Computed values

Formula & Case & Theory & Si–N distance to the leaving group [Å] & Silicon–oxygen distance in the new bond [Å] & ∠(new bond, bond to LG) [°] \\
\hline
first intermediate in the aqueous cleavage of the Si-N bond of SiF2-NH in the ring SiF2NH(SiH2NH)3 (a cluster model of silicon nitride) by F⁻ & 3 further explicit waters, etchant at 1 mol/L, associative path; at this point: adduct & B3LYP-D4/C-PCM & 1.744 & 1.682 & 120 \\